First-principles data

r2SCAN with HSE06 band edges predicts that V_Ti in Ruddlesden-Popper Sr₂TiO₄ (under the most favorable growth conditions for the defect) has a defect formation enthalpy with the Fermi energy at midgap of 3.51 eV.
r2SCAN+rVV10 gives the (110) face of Ba₂Al₂S₅ (C2/c, #15) (top layer BaAl, then 2 S, from the bulk band edges) an electron affinity χ of 1.11 eV.
r2SCAN gives the (001) face of Ba₂Pd₄AgSb₃ (P4̄m2, #115) (top layer Pd, then AgSb and, on the other side, top layer Ba, then Sb) a surface energy averaged over both terminations of 0.97 J/m2 and an azimuthally averaged mean surface stress (tensile > 0) of -0.2 N/m.
r2SCAN gives the (001) face of BaRh₂Si₉ (C2/c, #15) (top layer Si, then 2 Si) a vacuum work function of 4.36 eV.
HSE06 gives the (1̄31) face of Pb(AsF₆)F (P1̄, #2) (top layer a half-occupied layer of F, then a half-occupied layer of As₂F₁₀, 2 F, Pb, Pb, a half-occupied layer of F and As₂F₁₀, from the bulk band edges) an electron affinity χ of 4.02 eV.
r2SCAN+rVV10 predicts that the (001) face of SrCa₂SnTe₄ (P2/m, #10) (top layer a half-occupied layer of SrSn, then 2 Te) has an outward displacement of the outermost Sn atoms relative to the slab centre of -0.51 Å and an outward displacement of the outermost Sr atoms relative to the slab centre of -0.35 Å.
r2SCAN+U gives the (110) face of rutile MnF₂ (top layer F, then Mn₂F₂, from the bulk band edges) a VBM depth below vacuum of 6.92 eV.
r2SCAN predicts that the (112) face of α-Pt₂Si (top layer Pt₂Si, then Pt₂Si) has a vacuum work function of 5.25 eV. In experiments on Pt2Si (I4/mmm), the work function is 5.6 eV (approximate mid-value of reported values).